Crystal & Space group & Case & Functional & Peak thermoelectric power factor per relaxation time at 300 K [×10¹⁰ W/(m K² s)] & Peak thermoelectric power factor per relaxation time at 600 K [×10¹⁰ W/(m K² s)] & Peak thermoelectric power factor per relaxation time at 900 K [×10¹⁰ W/(m K² s)] \\
\hline
Ti3SnO8 & Immm & holes & HSE06+SOC & 5.8 & 15 & 27 \\